Calculated properties

PBEsol predicts that the band of the C-C stretch of CH3 bonded to C (mixed with the rock of CH3 bonded to C; the 2nd highest in wavenumber of 3 such; one mode per cell) at the reacting site after the step O-H* + Mo(NtBu)2(NMe2)2 → O-Mo(NtBu)2(NMe2)* + HNMe2 on OH-terminated α-cristobalite SiO$_2$(101) with 4.9 single Si-OH groups per nm² (1.6 nm² cell) (remark: not checked against measurements; the product may have lower forms; rough, from few k-points) has an I$_{IR}$ per cell (in-plane, x + y) of 1.2 km/mol.
rev-vdW-DF2 predicts that the band of the bend of NH bonded to two Si (one mode per cell) at the reacting site after the step N-H* + SiMe3(NMe2) → N-SiMe3* + HNMe2 on β-Si$_3$N$_4$(10$\bar{1}$0) with 4.5 NH$_2$/nm² and 4.5 NH/nm² (1.3 nm² cell) (remark: not checked against measurements; the product may have lower forms) has an infrared intensity per cell for polarization perpendicular to the surface of 46 km/mol.
rev-vdW-DF2 predicts that the band of the Si-O stretch of OH bonded to Si (mixed with the motion of the slab's own bonds; 4 modes per cell) on Si(100)-(2×1), with one OH and one H on each dimer, and every OH on the same side of the row (1.2 nm² cell) (remark: not checked against measurements) has an infrared intensity per cell for polarization perpendicular to the surface of 220 km/mol.
PBEsol gives the band of the antisymmetric S-O stretch of O bonded to Hf and S (one mode per cell) at the reacting site after the step OH* + MeSO3H → O3SMe* + H2O on OH-covered monoclinic HfO$_2$($\bar{1}$11) (2.3 terminal OH nm⁻², 2.3 bridging OH nm⁻²) (1.3 nm² cell) (remark: not checked against measurements; the product may have lower forms; rough, from few k-points) an I$_{IR}$ per cell (in-plane, x + y) of 580 km/mol.
r2SCAN+rVV10 predicts that the band of the bend of CH bonded to two C and Ru (mixed with the C-C stretch of CH bonded to two C and Ru; twist of CH2 bonded to two C; the 2nd highest in wavenumber of 5 such; 4 modes per cell) at the reacting site after the step Ru(EtCp)2 → C14H17Ru* + H* (Ru(EtCp)2 dissociates at a C-H bond of an ethyl's CH3) on clean (111) surface of iridium (1.0 nm² cell) (remark: not checked against measurements; the product may have lower forms) has an infrared intensity per cell for polarization perpendicular to the surface of 1.4 km/mol.
rev-vdW-DF2 predicts that the band of the rock of CH2 bonded to C and N (mixed with the rock of CH3 bonded to C; 2 modes per cell) at the reacting site after the step Si-H* + Hf(NEtMe)4 → Si-Hf(NEtMe)3* + HNEtMe on H/Si$_{0.5}$Ge$_{0.5}$(100)-(2×1) with two H per dimer (one on each atom) (1.2 nm² cell) (remark: not checked against measurements; one random arrangement of the alloy; the product may have lower forms) has an infrared intensity per cell for polarization perpendicular to the surface of 0.8 km/mol.
rev-vdW-DF2 gives the band of the bend of GeH bonded to three Ge (2 modes per cell) at the reacting site after the step PH3(g) → PH2* + H* (at the two atoms of one dimer (bare Ge and bare Ge)) on (2×1) reconstruction of clean Ge(001) (2.6 nm² cell) (remark: not checked against measurements; the product may have lower forms) an infrared intensity per cell for polarization perpendicular to the surface of 0.6 km/mol.
rev-vdW-DF2 predicts that the band of the symmetric C-H stretch of CH3 bonded to N (6 modes per cell) at the reacting site after the step Ti(NMe2)4 → Ti(NMe2)3* + NMe2* on Ru(0001) surface with a (2×2) overlayer of O in hcp hollows at 0.25 ML coverage (1.0 nm² cell) (remark: not checked against measurements; the product may have lower forms) has an infrared intensity per cell for polarization perpendicular to the surface of 93 km/mol.
PBEsol predicts that the band of the antisymmetric deformation of CH3 bonded to Al (mixed with the antisymmetric deformation of CH3 bonded to Al and Mo; 2 modes per cell) at the reacting site after the step AlMe3 → AlMe2* + Me* on clean (110) surface of molybdenum (1.1 nm² cell) (remark: not checked against measurements; the product may have lower forms) has an infrared intensity per cell for polarization perpendicular to the surface of 2.7 km/mol.
rev-vdW-DF2 gives the band of the antisymmetric Zn-O stretch of O bonded to Al and two Zn (one mode per cell) at the reacting site after the step O-AlCl2* + H2O → O-AlCl(OH)* + HCl (earlier: AlCl3 monomer binds at O-H and loses Cl as HCl) on a-InGaZnO$_4$ surface at a coverage of 6.9 OH/nm² (1.2 nm² cell) (remark: not checked against measurements; one small patch, and a learned potential made the glass; the product may have lower forms) an infrared intensity per cell for polarization perpendicular to the surface of 1.1 km/mol.
rev-vdW-DF2 predicts that the band of the O-H stretch of hydrogen-bonded OH bonded to two Al (the higher in wavenumber of 2 such; one mode per cell) at the reacting site after the step O-H* + SiPh(OMe)3 → O-SiPh(OMe)2* + MeOH on hydroxylated α-Al2O3(0001), with 15.3 bridging OH per nm² (1.4 nm² cell) (remark: not checked against measurements; the product may have lower forms) has an infrared intensity per cell for polarization perpendicular to the surface of 90 km/mol.